Computed values

| formula | system | method | remark | result |
|---|---|---|---|---|
| H_i in the interfacial region of Al<sub>2</sub>O<sub>3</sub> on Ge(001) | 2.2 Å into the amorphous Al2O3 from interface 2, the lower (001) face of Ge against Al2O3, bonded to 1 O at charge +1, bonded to 1 O at charge -1, Fermi level at the VBM of Ge, against H2 molecules | DFT-r2SCAN | one site in one model; not checked against measurements | E<sub>f</sub> (q = +1) -0.76 eV |
| N on O's site in amorphous InGaZnO4 | at an O site originally bonded to Ga at 1.92 Å, Zn at 2.00 Å, Ga at 2.11 Å, In at 2.25 Å | DFT-HSE06 | a learned potential made the glass; not checked against measurements, and a related check on crystals missed; a single hole may be bound too weakly; one site in one model; includes a lasting rearrangement of the glass | effective Hubbard correlation energy U of the defect -0.66 eV |